Relaxed structures from a DFT study of these cases:
- trimethylgallium adsorbed on a full inhibitor layer of butanethiol (bound by BuSH → C4H9S* + ½ H2; 5.6 per nm²) on bare TiN(100)
- the reaction [C4H9S]* + GaMe3 → Me* + [C4H9S]GaMe2 (GaMe3 = trimethylgallium) at a full inhibitor layer of butanethiol (bound by BuSH → C4H9S* + ½ H2; 5.6 per nm²) on bare TiN(100)
- the reaction GaMe3 → GaMe2* + Me* (GaMe3 = trimethylgallium) at a full inhibitor layer of butanethiol (bound by BuSH → C4H9S* + ½ H2; 5.6 per nm²) on bare TiN(100)
- trimethylgallium adsorbed on a full inhibitor layer of butanethiol (bound by BuSH → C4H9S* + ½ H2; 5.6 per nm²), less one molecule per cell, on bare TiN(100)
- the reaction GaMe3 → GaMe2* + Me* (GaMe3 = trimethylgallium) at a full inhibitor layer of butanethiol (bound by BuSH → C4H9S* + ½ H2; 5.6 per nm²), less one molecule per cell, on bare TiN(100)
- the reaction [C4H9S]* + GaMe3 → Me* + [C4H9S]GaMe2 (GaMe3 = trimethylgallium) at a full inhibitor layer of butanethiol (bound by BuSH → C4H9S* + ½ H2; 5.6 per nm²), less one molecule per cell, on bare TiN(100)

They can include metastable forms and reference structures, such as a clean host or a free molecule. Learned potentials proposed many of the starting structures, and made any amorphous part.

A slab (C43GaH99N80S10Ti80), relaxed in r2SCAN+rVV10 with the first 80 atoms held:
313
Lattice="13.3585 0 0 0 13.3585 0 0 0 30" pbc="T T F"
N 0 0 6
N 6.679 0 6
Ti 4.676 0.668 6
Ti 11.355 0.668 6
N 2.672 1.336 6
N 9.351 1.336 6
Ti 0.668 2.004 6
Ti 7.347 2.004 6
N 5.343 2.672 6
N 12.023 2.672 6
Ti 3.34 3.34 6
Ti 10.019 3.34 6
N 1.336 4.008 6
N 8.015 4.008 6
Ti 6.011 4.676 6
Ti 12.691 4.676 6
N 4.008 5.343 6
N 10.687 5.343 6
Ti 2.004 6.011 6
Ti 8.683 6.011 6
N 0 6.679 6
N 6.679 6.679 6
Ti 4.676 7.347 6
Ti 11.355 7.347 6
N 2.672 8.015 6
N 9.351 8.015 6
Ti 0.668 8.683 6
Ti 7.347 8.683 6
N 5.343 9.351 6
N 12.023 9.351 6
Ti 3.34 10.019 6
Ti 10.019 10.019 6
N 1.336 10.687 6
N 8.015 10.687 6
Ti 6.011 11.355 6
Ti 12.691 11.355 6
N 4.008 12.023 6
N 10.687 12.023 6
Ti 2.004 12.691 6
Ti 8.683 12.691 6
Ti 0 0 8.112
Ti 6.679 0 8.112
N 4.676 0.668 8.112
N 11.355 0.668 8.112
Ti 2.672 1.336 8.112
Ti 9.351 1.336 8.112
N 0.668 2.004 8.112
N 7.347 2.004 8.112
Ti 5.343 2.672 8.112
Ti 12.023 2.672 8.112
N 3.34 3.34 8.112
N 10.019 3.34 8.112
Ti 1.336 4.008 8.112
Ti 8.015 4.008 8.112
N 6.011 4.676 8.112
N 12.691 4.676 8.112
Ti 4.008 5.343 8.112
Ti 10.687 5.343 8.112
N 2.004 6.011 8.112
N 8.683 6.011 8.112
Ti 0 6.679 8.112
Ti 6.679 6.679 8.112
N 4.676 7.347 8.112
N 11.355 7.347 8.112
Ti 2.672 8.015 8.112
Ti 9.351 8.015 8.112
N 0.668 8.683 8.112
N 7.347 8.683 8.112
Ti 5.343 9.351 8.112
Ti 12.023 9.351 8.112
N 3.34 10.019 8.112
N 10.019 10.019 8.112
Ti 1.336 10.687 8.112
Ti 8.015 10.687 8.112
N 6.011 11.355 8.112
N 12.691 11.355 8.112
Ti 4.008 12.023 8.112
Ti 10.687 12.023 8.112
N 2.004 12.691 8.112
N 8.683 12.691 8.112
Ti 4.662 0.661 10.236
Ti 11.367 0.674 10.224
Ti 0.655 1.997 10.236
Ti 7.359 2.009 10.224
Ti 3.352 3.345 10.224
Ti 10.006 3.332 10.236
Ti 5.998 4.668 10.236
Ti 12.703 4.681 10.224
Ti 1.991 6.004 10.236
Ti 8.695 6.017 10.223
Ti 11.342 7.34 10.236
Ti 4.688 7.353 10.224
Ti 0.68 8.689 10.223
Ti 7.334 8.676 10.236
Ti 3.326 10.012 10.236
Ti 10.032 10.025 10.223
Ti 12.678 11.348 10.236
Ti 6.023 11.361 10.224
Ti 2.016 12.697 10.224
Ti 8.67 12.684 10.236
N 6.673 0.008 10.266
N 2.666 1.344 10.266
N 9.355 1.326 10.269
N 5.347 2.662 10.269
N 12.017 2.68 10.266
N 1.34 3.997 10.269
N 8.009 4.016 10.266
N 10.691 5.333 10.269
N 4.002 5.352 10.266
N 6.683 6.669 10.268
N 13.353 6.687 10.266
N 2.676 8.005 10.268
N 9.345 8.023 10.265
N 12.027 9.341 10.268
N 5.337 9.359 10.266
N 1.33 10.695 10.266
N 8.019 10.677 10.268
N 4.011 12.013 10.268
N 10.681 12.031 10.266
N 0.004 13.349 10.269
N 4.608 0.636 12.293
N 11.414 0.698 12.257
N 0.601 1.972 12.293
N 7.406 2.034 12.257
N 9.952 3.308 12.293
N 3.399 3.37 12.257
N 5.944 4.643 12.293
N 12.75 4.705 12.258
N 1.937 5.979 12.293
N 8.742 6.041 12.257
N 11.288 7.315 12.293
N 4.735 7.377 12.257
N 0.727 8.713 12.257
N 7.28 8.651 12.292
N 3.272 9.987 12.291
N 10.079 10.049 12.255
N 12.623 11.323 12.292
N 6.071 11.384 12.258
N 2.063 12.721 12.257
N 8.616 12.659 12.293
Ti 6.671 0.023 12.374
Ti 9.366 1.313 12.371
Ti 2.664 1.359 12.375
Ti 5.359 2.648 12.371
Ti 12.014 2.695 12.375
Ti 1.351 3.984 12.371
Ti 8.007 4.03 12.374
Ti 10.702 5.32 12.371
Ti 3.999 5.367 12.374
Ti 6.694 6.656 12.37
Ti 13.35 6.702 12.374
Ti 2.686 7.992 12.37
Ti 9.344 8.037 12.371
Ti 12.038 9.328 12.37
Ti 5.335 9.374 12.373
Ti 1.327 10.71 12.373
Ti 8.03 10.664 12.368
Ti 4.022 12 12.37
Ti 10.679 12.046 12.374
Ti 0.015 13.336 12.371
S 10.278 0.079 14.515
S 6.272 1.415 14.515
S 2.265 2.751 14.514
S 11.612 4.086 14.516
S 7.605 5.422 14.514
S 3.598 6.76 14.515
S 12.948 8.095 14.513
S 8.944 9.428 14.506
S 4.921 10.769 14.512
S 0.922 12.105 14.512
H 6.76 8.605 15.131
H 2.733 9.962 15.149
H 4.092 0.6 15.169
H 0.086 1.934 15.167
H 9.431 3.272 15.166
H 5.425 4.607 15.166
H 1.418 5.945 15.165
H 10.768 7.277 15.156
H 12.102 11.288 15.166
H 8.1 12.621 15.169
C 5.049 0.745 15.684
C 1.042 2.081 15.683
C 10.386 3.418 15.683
C 6.38 4.754 15.682
C 2.373 6.091 15.683
C 11.721 7.426 15.677
C 7.709 8.758 15.658
C 3.686 10.104 15.671
C 13.058 11.434 15.682
C 9.056 12.765 15.684
H 1.402 1.094 15.984
H 10.744 2.431 15.985
H 6.739 3.767 15.984
H 2.731 5.104 15.984
H 12.08 6.44 15.982
H 8.066 7.774 15.971
H 4.037 9.115 15.973
H 0.059 10.447 15.98
H 9.415 11.777 15.981
H 5.407 13.116 15.983
H 11.128 9.298 16.544
H 7.109 10.634 16.506
H 3.079 11.967 16.546
H 8.466 1.272 16.566
H 4.456 2.611 16.565
H 0.456 3.95 16.558
H 9.798 5.288 16.555
H 5.788 6.622 16.552
H 1.784 7.96 16.556
H 12.47 13.302 16.56
C 8.894 0.318 16.891
C 4.887 1.658 16.89
C 0.878 2.996 16.887
C 10.221 4.334 16.886
C 6.216 5.671 16.884
C 2.207 7.006 16.886
C 11.548 8.344 16.878
C 7.524 9.682 16.851
C 3.519 11.021 16.874
C 12.895 12.348 16.887
H 9.883 0.54 17.308
H 5.878 1.883 17.303
H 1.867 3.214 17.307
H 11.21 4.555 17.305
H 7.206 5.896 17.299
H 3.197 7.226 17.306
H 12.534 8.564 17.304
H 8.505 9.902 17.288
H 4.51 11.259 17.278
H 0.526 12.568 17.304
H 9.677 7.505 17.527
H 5.646 8.843 17.483
H 3.027 0.818 17.57
H 12.366 2.168 17.552
H 8.351 3.506 17.554
H 4.352 4.841 17.565
H 0.339 6.176 17.554
H 1.671 10.171 17.573
H 11.028 11.517 17.559
H 7.032 12.832 17.559
C 6.624 9.077 17.919
C 4.02 1.039 17.98
C 13.357 2.382 17.971
C 9.342 3.724 17.972
C 5.345 5.059 17.975
C 1.33 6.393 17.971
C 10.661 7.731 17.955
C 2.666 10.399 17.973
C 12.02 11.733 17.974
C 8.02 13.059 17.978
H 4.446 0.073 18.272
H 0.416 1.414 18.267
H 9.761 2.758 18.272
H 5.767 4.094 18.272
H 1.75 5.426 18.268
H 11.083 6.769 18.264
H 7.044 8.123 18.253
H 3.1 9.436 18.263
H 12.44 10.765 18.268
H 8.45 12.098 18.281
H 6.013 10.958 18.843
H 11.452 0.232 18.95
H 7.438 1.562 18.937
H 12.789 4.241 18.944
H 8.771 5.586 18.939
H 4.778 6.92 18.948
H 0.756 8.251 18.943
H 10.063 9.593 18.908
H 3.445 2.891 18.961
H 2.093 12.253 18.954
C 6.436 9.991 19.121
C 7.867 0.593 19.202
C 3.883 1.922 19.213
C 13.215 3.268 19.201
C 9.198 4.614 19.199
C 5.212 5.949 19.204
C 1.187 7.281 19.2
C 10.495 8.625 19.176
C 2.535 11.285 19.205
C 11.881 12.618 19.205
H 7.412 10.196 19.583
H 8.835 0.78 19.675
H 4.858 2.111 19.67
H 0.828 3.449 19.668
H 10.17 4.798 19.666
H 6.186 6.136 19.663
H 2.16 7.467 19.664
H 11.459 8.822 19.655
H 3.511 11.479 19.657
H 12.855 12.801 19.667
H 7.215 0.133 19.95
H 12.567 2.806 19.949
H 8.551 4.155 19.95
H 9.843 8.163 19.921
H 5.77 9.535 19.858
H 3.247 1.452 19.967
H 4.572 5.488 19.961
H 0.543 6.817 19.951
H 1.904 10.817 19.965
H 11.237 12.155 19.957
H 8.884 11.924 21.199
H 7.796 7.698 21.355
H 9.729 10.372 21.362
H 5.63 12.093 21.649
C 8.972 11.02 21.805
H 6.143 7.776 21.991
Ga 7.236 10.118 22.008
C 7.158 8.158 22.114
H 4.71 10.649 22.107
C 5.628 11.209 22.291
H 9.336 11.329 22.789
H 7.526 7.818 23.086
H 5.596 11.566 23.324

A slab (C43GaH99N80S10Ti80), relaxed in r2SCAN+rVV10 with the first 80 atoms held:
313
Lattice="13.3585 0 0 0 13.3585 0 0 0 30" pbc="T T F"
N 0 0 6
N 6.679 0 6
Ti 4.676 0.668 6
Ti 11.355 0.668 6
N 2.672 1.336 6
N 9.351 1.336 6
Ti 0.668 2.004 6
Ti 7.347 2.004 6
N 5.343 2.672 6
N 12.023 2.672 6
Ti 3.34 3.34 6
Ti 10.019 3.34 6
N 1.336 4.008 6
N 8.015 4.008 6
Ti 6.011 4.676 6
Ti 12.691 4.676 6
N 4.008 5.343 6
N 10.687 5.343 6
Ti 2.004 6.011 6
Ti 8.683 6.011 6
N 0 6.679 6
N 6.679 6.679 6
Ti 4.676 7.347 6
Ti 11.355 7.347 6
N 2.672 8.015 6
N 9.351 8.015 6
Ti 0.668 8.683 6
Ti 7.347 8.683 6
N 5.343 9.351 6
N 12.023 9.351 6
Ti 3.34 10.019 6
Ti 10.019 10.019 6
N 1.336 10.687 6
N 8.015 10.687 6
Ti 6.011 11.355 6
Ti 12.691 11.355 6
N 4.008 12.023 6
N 10.687 12.023 6
Ti 2.004 12.691 6
Ti 8.683 12.691 6
Ti 0 0 8.112
Ti 6.679 0 8.112
N 4.676 0.668 8.112
N 11.355 0.668 8.112
Ti 2.672 1.336 8.112
Ti 9.351 1.336 8.112
N 0.668 2.004 8.112
N 7.347 2.004 8.112
Ti 5.343 2.672 8.112
Ti 12.023 2.672 8.112
N 3.34 3.34 8.112
N 10.019 3.34 8.112
Ti 1.336 4.008 8.112
Ti 8.015 4.008 8.112
N 6.011 4.676 8.112
N 12.691 4.676 8.112
Ti 4.008 5.343 8.112
Ti 10.687 5.343 8.112
N 2.004 6.011 8.112
N 8.683 6.011 8.112
Ti 0 6.679 8.112
Ti 6.679 6.679 8.112
N 4.676 7.347 8.112
N 11.355 7.347 8.112
Ti 2.672 8.015 8.112
Ti 9.351 8.015 8.112
N 0.668 8.683 8.112
N 7.347 8.683 8.112
Ti 5.343 9.351 8.112
Ti 12.023 9.351 8.112
N 3.34 10.019 8.112
N 10.019 10.019 8.112
Ti 1.336 10.687 8.112
Ti 8.015 10.687 8.112
N 6.011 11.355 8.112
N 12.691 11.355 8.112
Ti 4.008 12.023 8.112
Ti 10.687 12.023 8.112
N 2.004 12.691 8.112
N 8.683 12.691 8.112
Ti 4.677 0.646 10.226
Ti 11.383 0.656 10.223
Ti 0.663 1.964 10.216
Ti 7.358 1.992 10.225
Ti 3.338 3.335 10.21
Ti 6.004 4.666 10.234
Ti 12.668 4.681 10.233
N 10.68 5.337 10.246
Ti 1.984 6.022 10.224
Ti 8.692 6.009 10.232
Ti 11.34 7.348 10.23
Ti 4.678 7.354 10.218
Ti 0.663 8.695 10.228
Ti 7.334 8.676 10.227
Ti 3.32 10.017 10.241
Ti 10.042 10.027 10.227
Ti 6.031 11.366 10.225
Ti 12.696 11.373 10.238
Ti 2 12.712 10.234
Ti 8.679 12.681 10.236
N 6.683 0 10.254
N 2.683 1.336 10.253
N 9.361 1.326 10.287
N 5.345 2.661 10.267
N 12.023 2.672 10.256
Ti 10.017 3.327 10.265
N 1.325 4.002 10.258
N 8.013 4.004 10.264
N 3.996 5.35 10.256
N 6.679 6.669 10.26
N 13.342 6.687 10.27
N 2.667 8.011 10.266
N 9.341 8.023 10.261
N 5.335 9.36 10.26
N 12.027 9.353 10.276
N 1.331 10.7 10.27
N 8.024 10.673 10.27
N 4.009 12.01 10.278
N 10.689 12.024 10.261
N 0.007 13.351 10.271
N 11.407 0.672 12.227
N 0.71 1.972 12.237
N 3.351 3.38 12.248
N 4.673 0.627 12.285
N 7.374 2.021 12.28
Ti 5.328 2.644 12.307
Ti 1.315 4.013 12.261
N 5.944 4.653 12.295
N 12.688 4.688 12.341
Ti 10.69 5.333 12.317
N 1.913 5.98 12.268
N 8.701 6.03 12.295
Ti 6.687 6.646 12.327
N 11.296 7.341 12.29
N 4.721 7.377 12.254
N 7.273 8.649 12.272
N 0.707 8.708 12.27
N 3.263 9.986 12.288
N 10.081 10.047 12.276
N 6.073 11.379 12.262
N 12.655 11.359 12.312
N 2.046 12.741 12.266
N 8.645 12.653 12.279
Ti 2.701 1.347 12.444
Ti 9.356 1.298 12.359
Ti 12.026 2.658 12.382
N 10.016 3.303 12.389
Ti 7.986 4.013 12.356
Ti 3.994 5.361 12.352
Ti 13.328 6.714 12.36
Ti 2.67 7.987 12.364
Ti 9.331 8.033 12.362
Ti 12.032 9.313 12.407
Ti 5.335 9.354 12.367
Ti 1.319 10.725 12.378
Ti 8.038 10.658 12.364
Ti 4.047 11.989 12.372
Ti 10.715 12.023 12.4
Ti 6.686 0.006 12.457
Ti 0.025 0.05 12.715
H 10.401 4.349 14.234
H 10.381 6.179 14.491
S 3.544 6.688 14.471
S 8.915 9.3 14.515
S 4.972 10.656 14.498
S 12.971 2.229 14.599
S 3.128 2.278 14.648
S 12.982 8.283 14.62
S 1.152 12.102 14.571
S 10.54 13.155 14.568
S 6.779 0.934 14.674
S 7.424 5.197 14.661
C 10.63 5.193 14.892
H 5.141 4.549 15.057
H 1.333 5.913 15.083
H 11.681 5.157 15.165
H 6.693 8.6 15.16
H 2.816 9.86 15.257
C 2.309 5.943 15.583
C 7.675 8.595 15.646
C 6.044 4.558 15.671
C 3.82 9.913 15.692
H 12.471 11.493 15.704
H 8.61 12.224 15.654
H 10.938 2.656 15.84
H 2.621 4.911 15.768
H 7.948 7.555 15.826
H 10.879 7.927 15.791
H 6.279 3.525 15.929
H 4.154 8.887 15.86
H 10.038 11.233 15.905
C 9.674 12.262 15.901
H 4.993 13.27 15.881
H 1.542 1.218 16.043
H 8.548 2.342 16.042
C 0.167 11.528 15.987
C 6.064 0.005 16.065
C 2.615 1.384 16.146
C 11.944 2.338 16.101
C 11.933 7.859 16.07
H 6.468 12.35 16.062
H 3.095 0.404 16.185
H 0.495 10.503 16.162
Ga 9.25 4.861 16.312
H 12.146 6.819 16.323
H 11.857 1.321 16.482
H 5.461 6.407 16.583
H 1.872 7.756 16.633
H 7.355 10.409 16.761
H 3.408 11.694 16.826
C 8.708 3.049 16.856
H 12.48 4.29 16.855
C 5.888 5.449 16.896
C 2.242 6.753 16.868
C 7.652 9.372 16.954
C 3.829 10.697 16.994
H 13.333 0.029 17.062
H 11.858 9.76 17.066
H 9.523 0.593 17.218
H 0.295 3.046 17.201
H 2.551 3.234 17.207
C 12.577 3.242 17.153
C 0.395 12.39 17.225
C 9.915 12.933 17.243
H 6.003 1.74 17.331
H 6.879 5.673 17.291
H 3.259 6.88 17.256
C 12.223 8.751 17.274
H 4.866 10.853 17.308
C 6.336 0.698 17.389
C 2.928 2.22 17.374
H 7.768 3.155 17.403
H 13.306 8.83 17.414
H 8.673 9.416 17.352
H 1.469 12.535 17.37
H 10.993 13.027 17.408
H 4.011 2.317 17.481
H 7.412 0.743 17.57
H 9.422 2.618 17.555
H 0.337 6.084 17.607
H 4.03 4.715 17.718
H 5.698 8.799 17.656
H 9.012 7.041 17.805
H 2.025 9.863 17.808
C 9.218 5.982 17.938
C 1.376 6.117 17.947
C 5.067 4.851 18.03
C 6.736 8.748 18
H 1.676 5.073 18.087
H 6.969 7.686 18.092
C 3.071 9.991 18.109
H 3.47 8.979 18.232
H 5.449 3.851 18.264
H 12.103 11.562 18.326
H 8.224 12.071 18.258
H 4.56 0.025 18.385
H 10.197 5.889 18.413
H 10.504 8.153 18.403
H 9.697 11.149 18.433
C 9.303 12.172 18.412
C 11.963 3.04 18.538
H 10.89 3.237 18.497
C 13.164 11.77 18.485
C 5.64 0.013 18.555
H 1.237 1.657 18.58
H 8.485 5.567 18.634
C 11.582 8.222 18.553
H 0.273 10.797 18.649
H 5.923 12.314 18.578
C 2.328 1.689 18.669
H 11.925 7.194 18.713
H 2.642 0.652 18.829
H 12.065 1.986 18.819
H 4.767 6.726 19.086
H 1.194 7.909 19.152
C 5.125 5.713 19.286
C 1.467 6.859 19.273
H 6.653 10.472 19.329
H 2.802 11.76 19.331
H 12.396 4.983 19.384
C 6.876 9.402 19.367
C 3.15 10.73 19.436
H 12.836 0.229 19.632
C 12.576 3.929 19.608
H 9.226 0.536 19.722
H 2.461 3.582 19.724
H 0.297 3.787 19.679
H 6.151 5.799 19.653
H 2.486 6.83 19.667
H 7.898 9.295 19.741
C 13.326 12.617 19.739
C 9.577 12.859 19.742
C 11.837 9.03 19.819
H 11.395 10.027 19.757
H 4.179 10.769 19.799
C 5.972 0.655 19.894
H 5.818 1.737 19.858
C 2.728 2.532 19.873
H 3.806 2.494 20.036
H 0.805 6.426 20.026
H 12.902 9.152 20.025
H 1.017 12.806 19.965
H 10.647 12.883 19.955
H 4.515 5.293 20.088
H 6.204 8.947 20.099
H 7.016 0.486 20.16
H 2.54 10.248 20.203
H 12.145 3.722 20.59
H 12.886 12.116 20.604
H 9.082 12.35 20.571
H 5.351 0.255 20.699
H 11.391 8.526 20.679
H 2.237 2.189 20.787

A slab (C40H90N80S10Ti80), relaxed in r2SCAN+rVV10 with the first 80 atoms held:
300
Lattice="13.3585 0 0 0 13.3585 0 0 0 27.5" pbc="T T F"
N 0 0 6
N 6.679 0 6
Ti 4.676 0.668 6
Ti 11.355 0.668 6
N 2.672 1.336 6
N 9.351 1.336 6
Ti 0.668 2.004 6
Ti 7.347 2.004 6
N 5.343 2.672 6
N 12.023 2.672 6
Ti 3.34 3.34 6
Ti 10.019 3.34 6
N 1.336 4.008 6
N 8.015 4.008 6
Ti 6.011 4.676 6
Ti 12.691 4.676 6
N 4.008 5.343 6
N 10.687 5.343 6
Ti 2.004 6.011 6
Ti 8.683 6.011 6
N 0 6.679 6
N 6.679 6.679 6
Ti 4.676 7.347 6
Ti 11.355 7.347 6
N 2.672 8.015 6
N 9.351 8.015 6
Ti 0.668 8.683 6
Ti 7.347 8.683 6
N 5.343 9.351 6
N 12.023 9.351 6
Ti 3.34 10.019 6
Ti 10.019 10.019 6
N 1.336 10.687 6
N 8.015 10.687 6
Ti 6.011 11.355 6
Ti 12.691 11.355 6
N 4.008 12.023 6
N 10.687 12.023 6
Ti 2.004 12.691 6
Ti 8.683 12.691 6
Ti 0 0 8.112
Ti 6.679 0 8.112
N 4.676 0.668 8.112
N 11.355 0.668 8.112
Ti 2.672 1.336 8.112
Ti 9.351 1.336 8.112
N 0.668 2.004 8.112
N 7.347 2.004 8.112
Ti 5.343 2.672 8.112
Ti 12.023 2.672 8.112
N 3.34 3.34 8.112
N 10.019 3.34 8.112
Ti 1.336 4.008 8.112
Ti 8.015 4.008 8.112
N 6.011 4.676 8.112
N 12.691 4.676 8.112
Ti 4.008 5.343 8.112
Ti 10.687 5.343 8.112
N 2.004 6.011 8.112
N 8.683 6.011 8.112
Ti 0 6.679 8.112
Ti 6.679 6.679 8.112
N 4.676 7.347 8.112
N 11.355 7.347 8.112
Ti 2.672 8.015 8.112
Ti 9.351 8.015 8.112
N 0.668 8.683 8.112
N 7.347 8.683 8.112
Ti 5.343 9.351 8.112
Ti 12.023 9.351 8.112
N 3.34 10.019 8.112
N 10.019 10.019 8.112
Ti 1.336 10.687 8.112
Ti 8.015 10.687 8.112
N 6.011 11.355 8.112
N 12.691 11.355 8.112
Ti 4.008 12.023 8.112
Ti 10.687 12.023 8.112
N 2.004 12.691 8.112
N 8.683 12.691 8.112
Ti 4.667 0.662 10.23
Ti 11.374 0.679 10.224
Ti 0.652 1.995 10.233
Ti 7.367 2.015 10.224
Ti 3.344 3.339 10.221
Ti 10.025 3.321 10.237
Ti 5.997 4.665 10.237
Ti 12.696 4.663 10.235
N 10.686 5.343 10.238
Ti 1.984 6.005 10.243
Ti 8.675 6.022 10.216
Ti 4.687 7.351 10.223
Ti 11.348 7.36 10.225
Ti 0.676 8.687 10.225
Ti 7.33 8.677 10.231
Ti 3.323 10.009 10.235
Ti 10.027 10.024 10.22
Ti 12.677 11.342 10.232
Ti 6.022 11.36 10.22
Ti 2.021 12.699 10.223
Ti 8.677 12.688 10.235
N 6.678 0.009 10.262
N 2.669 1.341 10.264
N 9.361 1.326 10.277
N 5.35 2.661 10.274
N 12.024 2.676 10.253
N 1.337 3.998 10.279
N 8.017 4.016 10.27
N 3.998 5.35 10.266
N 6.677 6.669 10.265
N 13.348 6.68 10.274
N 2.672 8.002 10.268
N 9.341 8.025 10.261
N 12.026 9.345 10.265
N 5.334 9.359 10.265
N 1.33 10.695 10.268
N 8.018 10.679 10.266
N 4.013 12.011 10.267
N 10.683 12.031 10.265
N 0.007 13.344 10.27
N 11.417 0.685 12.248
N 7.417 2.041 12.248
N 3.389 3.371 12.24
Ti 10.687 5.343 12.235
N 4.619 0.635 12.291
N 0.636 1.966 12.294
N 10.006 3.34 12.344
N 5.946 4.642 12.293
N 1.929 5.976 12.3
N 8.73 6.048 12.256
N 11.287 7.328 12.284
N 4.729 7.377 12.251
N 0.72 8.706 12.265
N 7.274 8.651 12.285
N 3.268 9.984 12.29
N 10.074 10.046 12.261
N 12.623 11.32 12.289
N 6.071 11.382 12.255
N 2.07 12.719 12.254
N 8.611 12.657 12.282
Ti 6.684 0.011 12.372
Ti 9.379 1.316 12.378
Ti 2.681 1.353 12.403
Ti 5.36 2.642 12.373
Ti 1.341 3.979 12.356
Ti 8.003 4.038 12.381
N 12.692 4.698 12.354
Ti 3.997 5.367 12.371
Ti 6.695 6.65 12.375
Ti 13.34 6.697 12.376
Ti 2.677 7.987 12.373
Ti 9.332 8.048 12.367
Ti 12.035 9.322 12.376
Ti 5.33 9.371 12.371
Ti 1.328 10.706 12.375
Ti 8.023 10.664 12.366
Ti 4.025 12.002 12.369
Ti 10.677 12.022 12.385
Ti 0.022 13.331 12.37
Ti 12.042 2.675 12.479
H 10.367 4.508 14.389
S 6.39 1.346 14.499
S 7.544 5.41 14.545
S 3.604 6.78 14.504
S 12.942 8.152 14.549
S 8.911 9.419 14.512
S 4.918 10.778 14.506
S 0.934 12.123 14.502
S 10.28 13.328 14.491
S 2.553 2.637 14.559
S 12.007 2.796 14.834
H 5.345 4.538 14.916
H 11.859 5.147 15.14
H 6.723 8.597 15.135
C 11.122 4.343 15.177
H 1.445 5.941 15.191
H 2.733 9.975 15.16
H 12.125 11.316 15.199
H 8.117 12.546 15.239
H 4.313 0.463 15.349
H 10.78 7.328 15.273
C 6.237 4.628 15.543
H 0.736 1.467 15.623
H 6.586 3.616 15.75
C 2.409 6.092 15.69
C 7.67 8.753 15.664
C 3.688 10.126 15.677
C 13.082 11.491 15.702
C 9.095 12.7 15.709
C 5.301 0.653 15.78
C 11.727 7.563 15.773
C 1.701 1.842 15.956
H 2.785 5.108 15.977
H 8.024 7.768 15.98
H 4.045 9.142 15.989
H 0.096 10.521 16.036
H 9.456 11.72 16.032
H 5.722 13.043 16.059
H 2.305 0.975 16.241
H 12.129 6.636 16.185
H 9.538 3.598 16.409
H 12.471 0.027 16.51
H 8.515 1.232 16.549
C 10.354 4.327 16.49
H 11.046 9.453 16.545
H 7.037 10.616 16.526
H 3.076 11.995 16.538
H 9.875 5.308 16.604
H 1.845 7.961 16.582
H 4.653 2.478 16.706
H 5.658 6.386 16.663
H 0.874 3.618 16.819
C 5.895 5.332 16.847
C 9.005 0.309 16.883
C 2.256 6.998 16.903
C 11.508 8.535 16.919
C 7.481 9.673 16.86
C 3.521 11.051 16.873
C 12.924 12.454 16.87
C 5.219 1.583 16.984
C 1.532 2.797 17.126
H 10.017 0.593 17.195
H 6.228 1.923 17.246
H 4.968 4.873 17.221
H 3.247 7.199 17.329
H 12.481 8.813 17.34
H 8.461 9.917 17.285
H 4.508 11.295 17.28
H 0.557 12.714 17.256
H 2.5 3.247 17.379
H 0.387 6.15 17.537
H 5.633 8.79 17.524
H 11.645 3.024 17.6
H 9.665 7.655 17.597
H 1.675 10.191 17.568
H 11.087 11.617 17.613
C 11.194 4.015 17.718
H 7.826 5.83 17.666
H 7.246 12.785 17.749
H 12.031 4.724 17.779
H 7.345 4.17 17.923
C 6.967 5.2 17.921
C 6.617 9.036 17.941
H 3.592 0.559 17.953
C 1.365 6.383 17.975
C 10.646 7.915 18.014
C 2.665 10.433 17.973
C 12.082 11.868 17.998
H 13.342 1.672 18.083
C 8.254 13.071 18.067
C 4.589 0.93 18.208
H 7.071 8.083 18.233
H 1.789 5.425 18.288
H 11.101 6.968 18.329
H 3.108 9.478 18.276
H 12.527 10.921 18.323
C 0.95 2.103 18.352
H 8.746 12.14 18.373
H 5.173 0.046 18.49
H 1.591 1.257 18.627
H 11.511 0.397 18.912
H 0.742 8.241 18.914
H 10.03 9.778 18.949
H 6.005 10.88 18.912
H 2.045 12.282 18.928
H 7.704 1.605 18.973
H 9.548 3.343 18.951
C 10.372 4.061 18.998
H 3.934 2.78 19.125
H 9.934 5.052 19.153
C 1.181 7.279 19.192
C 10.47 8.817 19.228
C 6.455 9.919 19.171
C 2.515 11.331 19.192
C 11.95 12.796 19.198
C 8.173 0.659 19.255
H 0.13 3.861 19.323
C 6.445 5.546 19.31
H 6.011 6.549 19.335
C 4.5 1.884 19.39
H 9.17 0.89 19.639
C 0.787 3.021 19.555
H 5.662 4.846 19.611
H 7.423 10.125 19.634
H 3.488 11.558 19.635
H 12.926 13.003 19.644
H 5.494 2.205 19.71
H 2.14 7.485 19.676
H 11.432 9.025 19.703
H 1.747 3.432 19.876
H 10.977 3.817 19.875
H 0.527 6.814 19.933
H 5.819 9.446 19.923
H 9.821 8.356 19.975
H 1.899 10.859 19.961
H 11.315 12.356 19.971
H 7.59 0.229 20.073
H 7.238 5.506 20.06
H 4.006 1.42 20.247
H 0.356 2.485 20.404
